1. Ca2Al3Zr16N21 in R3m: r²SCAN polarization contrast in reflectance at 800 nm 1 points
2. Hf$_{7}$Ge$_{2}$N$_{10}$ in P$\bar{3}$m1: r²SCAN polarization contrast in reflectance at 800 nm 3 points